{"formula": "Cu3P11", "sg": "Cm, #8", "xc": "r2SCAN", "electron polaron mass [mₑ]": 0.56}
{"formula": "La2WO6", "sg": "Pmn21", "xc": "r2SCAN", "electron polaron mass [mₑ]": 4.4}